Computed values

PbMg7(CO3)8 (#148), no spin by r2SCAN+U -> E_f -2.2 eV atom⁻¹